Calculated properties

Li2TaNbO6 (space group R-3) by r2SCAN (remark: doubtful: it includes the strain energy of another functional's geometry) -> heat of formation -2.82 eV/atom
HgClI (space group P$\bar{4}$m2, no. 115) by PBEsol (remark: doubtful: it includes the strain energy of another functional's geometry) -> heat of formation -0.58 eV/atom
Co$_2$Au (space group I4/mmm, no. 139) by LDA (remark: doubtful: it includes the strain energy of another functional's geometry) -> heat of formation 0.24 eV/atom
fluorite-type copper dialuminide by PET-MAD-S 1.6 (machine-learned potential) -> heat of formation -0.20 eV/atom; vs expt.: CuAl2 (I4/mcm): formation enthalpy = -9.75 kcal/mol (298 K)
IrPt$_2$NiSi$_4$ (space group Pm, no. 6) by MACE-MPA-0 (machine-learned potential) -> heat of formation -0.64 eV/atom
CsRbGeBr3I3 (space group C2) by PBE -> heat of formation -1.23 eV/atom
ordered Re$_3$Si$_{0.5}$Ge$_{0.5}$C (space group P4/mmm, no. 123) by PET-OMat-S (machine-learned potential) -> heat of formation 0.50 eV/atom
wurtzite gallium nitride (space group P6$_3$mc, no. 186) by PBE+D3 -> heat of formation -0.67 eV/atom; vs expt.: formation enthalpy = -37.7 kcal/mol (N2 equilibrium pressure)